Computed values

When Au₃Tb₃Sb₄ in No. 220 is calculated with HSE06 (remark: 4f levels left out), the computed smallest valence-to-conduction band separation at the same k-point is 1.12 eV and the computed SOC-corrected band gap is 0.86 eV.